chlorine-terminated silicon (100) in the 2×1 reconstruction (one Cl at each end of every dimer), one impact of a neutral 25 eV Kr atom, at normal incidence onto a 0 K slab, aimed 0.1 Å from the highest Si, flight line 0.75 Å from Cl (height 1.9 Å above the top) and 0.10 Å from Si (at the top); r2SCAN molecular dynamics (remark: one trajectory, not a mean); kinetic energy of all atoms neither sputtered nor reflected at the end of the run (629 fs): 5.09 eV; change in potential energy ΔU at the end of the trajectory, t = 629 fs: 9.78 eV; cumulative energy removed by heat-bath damping at the end of the run (t = 629 fs): 8.86 eV